crystal, case, theory, remark, result
substrate-free film of 4 cation layers cut parallel to (0001) from a wurtzite-type ZnO crystal (P63mc), "bare, faces named by its polarization as cut", r2SCAN+rVV10, "not checked against measurements; the film left that phase as it relaxed, and what it became depends on the search", average bond length of 3-fold coordinated O at the positive polar surface 1.87 Å; average Bader charge of 3-fold coordinated O on the positive polar surface -1.26 e
"slab model of the tetragonal Hf0.5Zr0.5O2 (101) surface (P42/nmc, free-standing, 5 cation layers)", "Miller indices referred to a 3.6 × 3.6 × 5.2 Å cell, alternating Hf and Zr planes, 1 H2O adsorbed per 45 Å² cell on each surface", r2SCAN+rVV10, not checked against measurements; sensitive to the arrangement of H, average M–O_3c bond length at the lower-vacuum-level surface 2.16 Å; mean Bader charge on O atoms coordinated by 3 cations on the lower-vacuum-level face -1.33 e; average M–O_4c bond length at the lower-vacuum-level surface 2.19 Å; mean Bader charge on O atoms coordinated by 4 cations on the lower-vacuum-level face -1.34 e; mean bond distance of OH attached to 1 cation on the side with the lower vacuum level 2.01 Å; average Bader charge of OH bonded to 1 cation on the surface with the lower vacuum level -0.65 e